Simulation summary

Formula & Space group & Method & Result \\
\hline
hexagonal Pb$_3$SiZr$_5$ & P6$_3$/mcm & r2SCAN & unscreened Drude plasma energy 2.68 eV; lowest of the three principal unscreened plasma energies 2.14 eV; energy of the lowest plasmon mode 16.43 eV; solar absorptance α$_s$ (opaque) 48 %; daylight transmittance of a 10 nm film 23 %; hyperbolic bandwidth 0.00 eV \\
hexagonal AlB$_4$Hf & P6/mmm & r2SCAN & unscreened Drude plasma energy 5.69 eV; lowest of the three principal unscreened plasma energies 5.62 eV; solar absorptance α$_s$ (opaque) 48 %; daylight transmittance of a 10 nm film 36 %; hyperbolic bandwidth 0.00 eV; mean ε2 over 800–2500 nm (interband only, no Drude term) 12 \\